Within r2SCAN+rVV10, B₂F₄ (space group P2₁/c) is found to have a mean Bader atomic volume of boron of 5.2 Å3 and a mean Bader atomic volume of fluorine of 15.2 Å3.
Within r²SCAN, V₁₂PdGa₃ (space group Pmmm) is found to have a mean Bader atomic volume of vanadium of 12.2 Å3, a mean Bader atomic volume of palladium of 20.1 Å3 and a mean Bader atomic volume of gallium of 17.4 Å3.
Within r²SCAN, Ca2Au3Sn5 (space group Cmc21) is found to have a mean Bader atomic volume of calcium of 14.7 Å3, a mean Bader atomic volume of gold of 27.7 Å3 and a mean Bader atomic volume of tin of 26.0 Å3.
Ag5Au4Zn2 (space group P2/m) was studied in r²SCAN, where its mean Bader atomic volume of silver equals 17.3 Å3, its mean Bader atomic volume of gold equals 19.8 Å3 and its mean Bader atomic volume of zinc equals 11.3 Å3.
Within r²SCAN, LaCo₃Si₂ (space group Imma) is found to have a mean Bader atomic volume of lanthanum of 19.2 Å3, a mean Bader atomic volume of cobalt of 13.4 Å3 and a mean Bader atomic volume of silicon of 12.6 Å3.
Within r²SCAN, Hf₃PdPt₁₂ (space group P4/mmm) is found to have a mean Bader atomic volume of hafnium of 11.2 Å3, a mean Bader atomic volume of palladium of 14.3 Å3 and a mean Bader atomic volume of platinum of 17.2 Å3.
Within r²SCAN, GaAl2 (space group Pnma) is found to have a mean Bader atomic volume of gallium of 19.5 Å3 and a mean Bader atomic volume of aluminum of 14.6 Å3.
Within r²SCAN, Y3C5 (space group P4/mmm) is found to have a mean Bader atomic volume of yttrium of 14.9 Å3 and a mean Bader atomic volume of carbon of 15.0 Å3.